defect chalcopyrite zinc indium telluride (103) | r²SCAN | surface formation energy: 0.40 J/m^2
Zr15WO9N16 (R3), (01-12) surface | r²SCAN (remark: may be polar) | surface formation energy: 1.90 J/m^2
CdCa3Se4 (100) (I4/mmm, tetragonal) | r²SCAN+rVV10 | surface formation energy: 0.53 J/m^2
(C16H17ONSe)(C16H17O2N) (P1, triclinic), (1-10) facet | r²SCAN+D4 | surface formation energy: 0.10 J/m^2